Simulation summary

formula & space group & method & remark & alloy formation enthalpy from the P1 parent compounds Zn$_2$GeSiAs$_4$ and Zn$_2$SnSiAs$_4$ [meV/atom] \\
\hline
Zn4SnGeSi2As8 & P1 & DFT-HSE06 & doubtful: it includes the strain energy of another functional's geometry & 12.03 \\